Computed values

Within r²SCAN with HSE06 band edges, a vacancy on the P sublattice (V_P) in ordered In0.5Al0.5P [I-42d, No. 122] (remark: further charges may be stable) is found to have a (3+/+) CTL above the VBM of 0.20 eV, a (3+/+) CTL below the CBM of 2.16 eV, a (+/−) CTL above the VBM of 1.54 eV and a (+/−) CTL below the CBM of 0.81 eV.